Computed values

[hybrid DFT (HSE06)] monoclinic ordered SnPb3Se2.5TeS0.5 (Pm) (remark: doubtful: it includes the strain energy of another functional's geometry): ΔH_mix relative to Sn2Pb6Se5Te3 (Pm) and Sn2Pb6Se5S3 (Pm) = 2.959 meV atom⁻¹